gas-phase dissociative ionization e⁻ + MnEt(CO)4 → Mn(CO)4⁺ + C2H5 + 2 e⁻; ωB97M-V//ωB97X-D3(BJ) (remark: not checked against measurements; far from the other functionals; a ground state's spin is unsure); 0 K thermochemical threshold energy 9.14 eV
near-interface V_Si at SiO2/4H-SiC(1-100), 3-C, 1-O bonded site in 4H-SiC, 1.0 Å from interface 1; hybrid DFT (HSE06) (remark: one site in one model; the defect moves or rebonds away from this site; includes a wider rearrangement of the stack; its rebonding leaves an atom further out short of a bond; not converged with the cell's size; this method missed its lab check); effective correlation energy U_eff at charge state -1 1.47 eV; effective correlation energy U_eff at charge state -2 0.04 eV
amorphous InGaZnO4 (cooled at 270 K/ps), O atom (of a hydroxyl; neighbours Zn at 2.03 Å (which has 4 O), Zn at 2.07 Å (4 O), In at 2.33 Å (6 O); H at 0.965 Å; 0.97 Å from the defect) at interstitial H (charge +1; as a hydroxyl; nearest metals Zn at 2.6 Å, Zn at 2.6 Å, Zn at 2.7 Å, In at 2.9 Å and Ga at 3.1 Å), 1 eV broadening, energy scale calibrated to ZnO's measured peak; r2SCAN with half a core hole (remark: such values missed their lab check; a learned potential made the glass); O K-edge XANES peak energy (peak 5 of 5) 547.0 eV
wurtzite AlN (P63mc), Ti on Al's site, charge -1, spin 1, about C3v symmetry, nucleus: Al with 4 N at 1.89 to 1.93 Å, 4.73 Å from the atom with the most spin; r2SCAN on HSE06 geometries; e²qQ/h of ²⁷Al 2.39 MHz; local spin population from Voronoi analysis 0.002 electrons
Langmuir–Hinshelwood step Ru(OH)* + H* → Ru* + H2O* on the Al/Ru-terminated (110) face of RuAl; rev-vdW-DF2 (remark: this method missed its lab check; the saddle is only one stage's, and another may be higher; DFT didn't follow the whole path); activation energy Ea (reference: reactants adsorbed separately) 1.40 eV
reaction Mo((CH3)3CN)2Cl2(g) + 1/2 Si2H6(g) → Mo(s) + 2 CH3C(CH2)CH3(g) + SiCl2(g) + 5/2 H2(g) + N2(g); ωB97M-V with measured sublimation enthalpies (remark: this method missed its lab check); reaction enthalpy ΔH at T = 298 K 0.56 eV
amorphous Ga-Zn-O with Ga:Zn = 1:5, O atom (neighbours Zn at 1.90 Å (which has 4 O), Zn at 1.94 Å (4 O), Zn at 1.95 Å (4 O), Zn at 1.99 Å (4 O)), melt-quench model no. 7, without defects, 1 eV smearing, energy calibration from the experimental ZnO peak position; r2SCAN with half a core hole (remark: such values missed their lab check; a learned potential made the glass); X-ray absorption onset E_onset at the O K edge (0.25 Mb criterion) 531.97 eV; E_centroid (O K-edge XAS, 528–548 eV) 539.38 eV; oxygen K-edge absorption peak energy (1st of 4 peaks) 534.4 eV; position of the 2nd of 4 oxygen K-edge absorption peaks 537.6 eV; E_peak (O K-edge absorption, peak 3 of 4) 545.2 eV; O K-edge XANES peak energy (peak 4 of 4) 547.1 eV
HfO2 (Pca21), La on Hf's site next to Si on Hf's site, charge 0, spin 1/2, about C1 symmetry, nucleus: Hf with 7 O at 2.05 to 2.23 Å, 2.23 Å from the atom with the most spin; hybrid DFT (HSE06) (remark: a lower, rearranged state exists; the electron may be partly the host's own; the isotropic part lacks core polarization); smallest-magnitude principal value of the ¹⁷⁷Hf hyperfine tensor -16.6 MHz; ¹⁷⁷Hf HFC principal value Aii (second largest in magnitude) -17.4 MHz; principal component of A(¹⁷⁷Hf) with the largest absolute value -18.9 MHz
additional gallium atom in the amorphous Al3O3N matrix, in charge state +1, EF = (E_VBM + E_CBM)/2, averaged over the most favourable site per cell; DD-PBE0 on r2SCAN geometries (remark: not checked against measurements; a learned potential made the glass); E_sol (ref. free Ga atom) -1.53 eV
B migration toward the surface in a ferromagnetic Ni(111) slab, areal density 2.1 B atoms/nm², from the strongest binding site no more than 2.15 Å below the surface to the strongest one on it; BEEF-vdW + harmonic transition-state theory on rescaled rev-vdW-DF2 geometries and vibrations (remark: not checked against measurements); base-10 logarithm of the rate constant in s⁻¹ at 200 °C -2.3; base-10 logarithm of the rate constant in s⁻¹ at 300 °C 0.5; base-10 logarithm of the rate constant in s⁻¹ at 400 °C 2.4
elementary step SiH3N(CH3)2* → N(CH3)2* + SiH3* on Ru/Si-terminated RuSi(110) in the CsCl structure, precovered with 14.4 Si nm⁻², simulation cell of 0.97 nm² in the surface plane; rev-vdW-DF2 (remark: this method missed its lab check on clean surfaces' barriers; the surface itself rearranges); reverse barrier referenced to the products adsorbed separately 0.84 eV
an adatom of As on free-standing monolayer 2H-WSe2; rev-vdW-DF2 (remark: the same atoms are lower as another defect; not checked against measurements); binding energy of the free neutral atom to the sheet (positive if bound) 0.27 eV